- LiBa₂CuO₄ (space group P4/mmm): r2SCAN (remark: doubtful) electron band mass 1.37 m_0
- LiLuCl₄ (space group I4₁/a): LDA electron band mass 1.60 m_0
- weberite-type La₃NbO₇ (space group Pnma), -1.2% biaxial strain in the (100) plane: optPBE-vdW (remark: doubtful) electron band mass 1.62 m_0
- CuPt-ordered Ga₂PAs (space group R3m), at 2 GPa: GLLB-SC (remark: doubtful) electron band mass 0.16 m_0